Calculated properties

r²SCAN run on Li₂ThGeSe₄ (space group P2/m) finished: mean distance from the Ge site to its 6 nearest neighbours = 2.862 Å
GGA-PBEsol run on In₂GeBr₂I₂ (space group C2/m) finished: mean distance from the Ge site to its 6 nearest neighbours = 2.863 Å
GGA-PBEsol run on Ge₆Se₂Te₃S (space group C2) finished: mean distance from the Ge site to its 6 nearest neighbours = 2.888 Å
GGA-PBEsol run on Sn₂Ge₂S₃Se (space group Cm) finished: mean distance from the Ge site to its 6 nearest neighbours = 2.778 Å
r2SCAN+rVV10 run on Ge₂TeSe₄S₂ (space group C2) finished: mean distance from the Ge site to its 6 nearest neighbours = 2.526 Å
r²SCAN run on BaGeAs2O8 (space group C2/m) finished: mean distance from the Ge site to its 6 nearest neighbours = 1.881 Å
HSE run on MgGe₄Se₅ (space group C2/m) finished: mean distance from the Ge site to its 6 nearest neighbours = 2.817 Å